Simulation summary

SevenNet-l3i5 (machine-learned potential) predicts that Cs2PbSnIBr5 (Pmmm, #47) has a ΔH_f of -1.3 eV/atom.

HSE06@PBE gives a nanosheet of SrSbSe3 (R-3, #148) (1L) an ionization energy of 6.5 eV.